First-principles data

crystal	space group	theory	bulk modulus B [GPa]
LaPd6Sn	P4/mmm	r2SCAN	136
Ba$_2$GeS$_5$	Cm	r2SCAN+rVV10	36
Al$_4$Sr$_7$Si$_9$	Fmm2	r2SCAN	51
InIrGd	P$\bar{6}$2m	r2SCAN	117
Bi$_3$La$_4$Sr$_2$N$_2$	I4/mmm	r2SCAN+rVV10	56
C$_{12}$H$_{12}$CdCl$_2$N$_2$O$_2$	P$\bar{1}$	r2SCAN+rVV10	23
SrCa2Cu6	P6/mmm	r2SCAN	56
V6AuSn	Amm2	r2SCAN	138
UMnSr$_2$O$_6$	P2$_1$/c	r2SCAN+U	119
paolovite (SnPd$_2$)	-	r2SCAN	143
PdRh$_4$Nb$_5$	P4/mmm	r2SCAN	229
C4H14N2O6S2Zn	C2/c	r2SCAN+rVV10	24